the reaction NiO(iPr-dad)* → Ni(iPr-dad)* + O* on Ni(111) (iPr-dad: 1,4-diisopropyl-1,4-diazabutadiene) was studied in rev-vdW-DF2 (remark: the saddle has no imaginary mode on a rigid slab), where its Ni-O separation at the saddle point for the dissociating bond equals 2.42 angstrom, its total net Bader charge of the adsorbed species in the TS geometry equals -0.80 e and its E_ZPE(TS) − E_ZPE(IS) equals -0.02 eV.